Simulation summary

With r2SCAN meta-GGA, we obtain for an O atom (bonded to 3 In and 1 Zn; 3.89 Å from the defect) at an O vacancy (charge +2; the missing O was bonded to 1 In, 1 Ga and 1 Zn; nearest metals In at 2.6 Å, Zn at 2.9 Å and Zn at 3.4 Å) in underdense amorphous InGaZnO$_{4}$ of density 5.24 g/cm³ (remark: such values missed their lab check; a learned potential made the glass; includes a lasting rearrangement of the glass) a C_Q(¹⁷O) of 4.31 MHz and a quadrupole asymmetry parameter η of 0.63.